Simulation summary

[HISS] (001) Ir2Ni surface in Pnma, slab thickness = 15.8 Å: electronic density of states near the Fermi level (within about 0.2 eV) = 0.800 states/eV per atom
[PBEsol] (100) WCoPt2 surface in I4/mmm, slab thickness = 3.8 Å: electronic density of states near the Fermi level (within about 0.2 eV) = 1.248 states/eV per atom, degree of spin polarisation around EF = -9.95 %, largest atomic spin magnetic moment = 0.916 μ_B
[HSE06] (110) CaLaZn surface in I4mm, slab thickness = 5.1 Å: electronic density of states near the Fermi level (within about 0.2 eV) = 1.110 states/eV per atom
[MS0] CaIrSn in P-62m, (10-10) surface, 12.4 Å film (remark: doubtful): electronic density of states near the Fermi level (within about 0.2 eV) = 0.472 states/eV per atom
[WC] Sc2Hf3N4 in P-3m1: electronic density of states near the Fermi level (within about 0.2 eV) = 0.336 states/eV per atom
[r2SCAN] (10-10) Ti6Ga2As surface in P-62m, slab thickness = 12.1 Å: electronic density of states near the Fermi level (within about 0.2 eV) = 1.020 states/eV per atom
[LDA] Ti2WB2 in P4/mbm, (100) surface, 9.0 Å film: electronic density of states near the Fermi level (within about 0.2 eV) = 0.662 states/eV per atom
[PBEsol] InGeGaTe3 in P3m1: electronic density of states near the Fermi level (within about 0.2 eV) = 0.433 states/eV per atom